Task: estimate the DD-RSH-CAM result for Co replacing B (CoB) in Al7BN8 in Cm (chemically ordered alloy).
Answer: distance from the Co atom to its nearest neighbour, N (charge -1) 2.06 Å, displacement of the Co atom from the lattice site (charge -1) 0.08 Å, distance from the Co atom to its nearest neighbour, N (charge -2) 2.06 Å and displacement of the Co atom from the lattice site (charge -2) 0.08 Å